Formula, Space group, System, Theory, Result
As2 Ca1 Y2, P4/mbm, "(101) surface, slab thickness = 10.5 Å", vdW-DF-cx, work function φ 2.6 eV
Nb1 O4 Y1, P2/c, "Nb_Y^×, 24 atoms/cell", GGA-PBEsol, net spin magnetic moment per cell 2 μB; largest local magnetic moment (spin contribution) 0.636 μB